Calculated properties

Ga2AlAs3 (P3m1), (11-20) surface, 8.0 Å film; r2SCAN+D3(BJ); electron affinity 4.1 eV
BGaP2(11-20) (No. 160), 7.1 Å thick layer; DFT (r2SCAN); electron affinity 4.6 eV
brookite O2Ti(0 1 0) (No. 61), 9.2 Å thick layer; DFT-PBE; electron affinity 5.4 eV [expt.: O2Ti (phase not stated): electron affinity = 4.1 eV (from conduction band minimum versus vacuum)]
orthorhombic AgAlO2(0 1 0), 6.9 Å thick layer; DFT (r2SCAN); electron affinity 4.7 eV